| Formula | Case | Theory | Remark | Result |
|---|---|---|---|---|
| bare W(110) | (diisopropylamino)silane adsorbed on a full inhibitor layer of aniline (bound by aniline → C6H6N* + ½ H2; 2.7 per nm²), 1.48 nm² cell | r²SCAN+rVV10 | the inhibitors move aside, over an unknown barrier | nearest-neighbour distance from the molecule's H to surface W 1.82 Å; nearest-neighbour distance from the molecule's Si to surface W 2.56 Å; height of the precursor's Si relative to the undisturbed layer's topmost non-H atom -2.6 Å; q<sub>Bader</sub> of the adsorbed molecule -0.55 e |
| Cu(111) (clean surface) | reaction Cu(dmap)2 → Cu(dmap)* + dmap* (Cu(dmap)2 = bis(1-dimethylamino-2-propoxo)copper), 1.48 nm² of surface per supercell | r²SCAN+rVV10 | not checked against measurements | ΔE<sub>rxn</sub> (separated reactants → adsorbed products, surface annealed) -3.13 eV |
| a-HfO<sub>2</sub> with a surface OH coverage of 6.7 per nm² | HfCl4 adsorbed on a full inhibitor layer of butyltrihydroxysilane (bound by Si(nBu)(OH)3 + OH* → SiC4H11O3* + H2O; 4.2 per nm²), 1.19 nm² of surface per supercell | transition-state theory on HSE06-D3(BJ)//r²SCAN+rVV10 | not checked against measurements; one patch of a glass that a learned potential made; the reference layer relaxed to a lower form; with estimated vibrations | E<sub>a</sub>(molecular desorption, 250 °C) in the Arrhenius rate law 0.53 eV; decadic logarithm of the molecular desorption rate constant in s⁻¹ at 150 °C 10.1; decadic logarithm of the molecular desorption rate constant in s⁻¹ at 250 °C 11.4; decadic logarithm of the molecular desorption rate constant in s⁻¹ at 350 °C 12.2 |
| amorphous SiO2 with 4.1 OH per nm² | (ethylcyclopentadienyl)(pyrrolyl)ruthenium adsorbed on a full inhibitor layer of (dimethylamino)trimethylsilane (bound by SiMe3(NMe2) + H* → SiC3H9* + C2H7N; 2.8 per nm²), less one molecule per cell,, 1.45 nm² cell | transition-state theory on ωB97M-V//r²SCAN+rVV10 | not checked against measurements; one patch of a glass that a learned potential made; the slab has a lower form; with estimated vibrations | E<sub>a</sub>(molecular desorption, 250 °C) in the Arrhenius rate law 0.73 eV; decadic logarithm of the molecular desorption rate constant in s⁻¹ at 150 °C 9.3; decadic logarithm of the molecular desorption rate constant in s⁻¹ at 250 °C 11.0; decadic logarithm of the molecular desorption rate constant in s⁻¹ at 350 °C 12.1 |
| TiN(100) (clean surface) | reaction [C6H5S]* + Mo(CO)6 → [C6H5S]Mo(CO)5* + CO at a full inhibitor layer of benzenethiol (bound by PhSH → C6H5S* + ½ H2; 2.8 per nm²), 1.78 nm² of surface per supercell | r²SCAN+rVV10 | an unconfirmed saddle | net Bader charge of the reacting S atom at the TS -0.40 e; net Bader charge of the reacting Mo atom at the TS 1.47 e; net Bader charge of the reacting C atom at the TS 1.10 e |